compound & space group & functional & formation energy from the elements [eV/atom] \\
\hline
AlCs$_2$NaSb$_2$ & Ibam & r²SCAN+rVV10 & -0.65 \\
MnSb$_2$Se$_6$Tl$_2$ & C2/m & r²SCAN+rVV10 & -0.42 \\
CaPd4GaSn2 & R-3m & r2SCAN & -0.61 \\
ordered Hf$_{0.25}$Ti$_{0.75}$Ru & Pmmm & r2SCAN & -0.82 \\
EuHf$_4$O$_{12}$Sr$_3$ & Pm & r2SCAN & -3.64 \\
BaLaSi & Pnma & r2SCAN & -0.51 \\
SbTe$_4$V & C2/m & r²SCAN+rVV10 & -0.24 \\
Na$_4$S$_4$V & I$\bar{4}$2m & r²SCAN+rVV10 & -1.19 \\